Formula, Space group, System, Method, Remark, Result
wurtzite AlN, -, "vacancy–H defect pair (V_Al–H_i), in its lowest form at each charge", HSE06, not checked against measurements, "relaxation volume (charge state -2, electron reservoir at the VBM) 4.6 Å^3; relaxation volume in charge state -2 with the Fermi level at the conduction band minimum -9.4 Å^3; sensitivity of the defect formation energy to biaxial tensile strain in the (001) plane, charge state -2, electron chemical potential at the VBM -322 meV/%; minimum ∂E_form/∂ε over orientations, uniaxial tension along [100] with lateral relaxation, charge state -2, Fermi level at E_v -123 meV/%; maximum strain derivative of the defect formation energy over orientations, uniaxial tension along [100], charge state -2, Fermi level at the VBM -110 meV/%"
an adlayer of SiH3 on W(110), -, 1.14 nm² cell, rev-vdW-DF2, at best metastable in rev-vdW-DF2, "average formation energy per adsorbed species at 5.3 per square nanometre, relative to SiH4 and H2 in the gas phase -2.35 eV; average formation energy per adsorbed species at 6.1 per square nanometre, relative to SiH4 and H2 in the gas phase -2.14 eV; average formation energy per adsorbed species at 7.0 per square nanometre, relative to SiH4 and H2 in the gas phase -1.78 eV"
the gas-phase dissociative ionization e⁻ + PtOBr → PtO + Br⁺ + 2 e⁻, -, -, ωB97M-V//ωB97X-D3(BJ), not checked against measurements; a ground state's spin is unsure; spin-contaminated, thermodynamic threshold energy at 0 K 14.46 eV
short-circuited Pt(111)/wurtzite Al0.67Sc0.33N(0001)/Pt(111) capacitor, -, "8 cation planes thick, ordered alloy with zigzag chains of the rarer cation, at +1% biaxial strain, fcc Pt strained to fit the film, abrupt single-domain model, planes counted from the interface that the polarization points away from", r2SCAN+rVV10, not checked against measurements, local density of states at the Fermi energy in cation plane 7 0.011 per eV per cation; local density of states at the Fermi energy in cation plane 8 0.021 per eV per cation
α-quartz SiO2, P3221, "C on O's site next to interstitial K, charge -1, C1 symmetry", r2SCAN, -, mean separation of the defect's carbon atom from 3 neighbouring silicon atoms 1.757 Å; total spin magnetic moment 0 μ_B
wurtzite GaN in which Be replaces 8.33% of the cations and O replaces 8.33% of the anions, -, "stress-free, one quasi-random Ga44Be4N44O4 cell, single domain", LDA, the same calculation in r2SCAN+rVV10 missed its lab check, "d33 2.6 pm/V; d31 -1.1 pm/V; d15 -2.2 pm/V; effective piezoelectric coefficient d33,f of a clamped film along c 2.07 pm/V"
atomic Al adsorbed on Al/Sc-terminated Al3Sc(111) precovered with 9.5 C per nm², -, 1.16 nm² cell, rev-vdW-DF2, the surface itself rearranges; the layer rearranges into a lower form than its reference; may include a further rebuilding of the surface, "shortest bond from adsorbate Al to surface Al 2.59 Å; shortest interfacial Al–Sc bond, adsorbate Al to surface Sc 3.43 Å"
O vacancy in the vicinity of the a-SiO2/a-Al2O3 interface, -, "3.0 Å into the amorphous SiO2 from interface 2, at a site bonded to 2 Si", r2SCAN, one site in one model; not converged with the cell's size; the same calculation in HSE06 missed its lab check, effective correlation energy U_eff at charge state +1 -0.21 eV
a free-standing (111) film of 3 cation layers cut from polar orthorhombic (Pca21) HfO2, -, "polar axis c, with 4 H2O taken up on each face and 1 × (H⁺ taken off on the positive face and H⁺ added on the negative face) per 45 Å² cell", r2SCAN+rVV10, not checked against measurements, "average net cation charge from Bader analysis in cation layer 1, counted from the face with positive bound charge 2.66 e; average net cation charge from Bader analysis in cation layer 2, counted from the face with positive bound charge 2.66 e; average net cation charge from Bader analysis in cation layer 3, counted from the face with positive bound charge 2.66 e"
a-InGaZnO (In:Ga:Zn = 10:1:1), -, "In atom (bonded to 6 O; 3.77 Å from the defect) at interstitial H (charge -1; as a hydroxyl; nearest metals In at 2.6 Å, In at 2.7 Å, In at 2.7 Å, In at 2.8 Å and In at 2.9 Å)", r2SCAN, "not checked against measurements; a learned potential made the glass; it may ionize in a larger cell; metals trap two of the electrons, and in HSE06 such forms are almost never as stable as charge +1; without the cell's charged background, about 0.2 eV higher per unit of positive charge; with the core hole its sign may differ", In 1s BE shift (initial state only) vs. mean In BE of the defect-free film 0.03 eV; change in the atom's initial-state In 1s binding energy on introducing the defect 0.08 eV
gaseous PdCl, -, name: palladium monochloride, binary-encounter-Bethe (BEB) theory on Hartree-Fock orbitals with an ωB97M-V threshold, not checked against measurements; Hartree-Fock's electronic state may differ from DFT's, total electron-impact ionization cross section at 10 eV 0.0462 Å²; total electron-impact ionization cross section at 12 eV 0.701 Å²; total electron-impact ionization cross section at 15 eV 2.03 Å²; total electron-impact ionization cross section at 20 eV 4.18 Å²; total electron-impact ionization cross section at 30 eV 6.79 Å²; total electron-impact ionization cross section at 50 eV 8.77 Å²
gas-phase reaction ZnCl(Me-amd) → ZnCl + Me-amd, -, "Me-amd: N,N'-dimethylacetamidinato", a collision-limit estimate on ωB97M(2)//PBE0-D3(BJ), not checked against measurements, log10 of an upper bound on the high-pressure rate constant in s⁻¹ at 200 °C -22.4; log10 of an upper bound on the high-pressure rate constant in s⁻¹ at 300 °C -15.2; log10 of an upper bound on the high-pressure rate constant in s⁻¹ at 400 °C -10.2